Calculated properties

1. rhombohedral BiAlSe3 (R-3c): PET-MAD-S 1.6 (machine-learned potential) formation energy from the elements -0.47 eV/atom
2. Cd2SeTe (P3m1), -1.5% biaxial strain in the (11-20) plane, other dimensions held: PET-MAD-S 1.6 (machine-learned potential) (remark: without LO-TO splitting) highest Γ-point phonon frequency 178 1/cm
3. rhombohedral Nb5CN4 (R-3m), at 5 GPa: DFT (PBEsol) average DOS within approximately ±0.2 eV of the Fermi level 0.424 states/eV per atom
4. monoclinic In4Sn (C2/m), -1.5% (001) biaxial strain: DFT (PBE) lattice parameter a 5.537 Å, cell length b 3.488 Å, ρ 7.159 g/cm^3, nearest-neighbor distance averaged over all atoms 3.272 Å, minimum first-shell coordination distance d_min of In 3.272 Å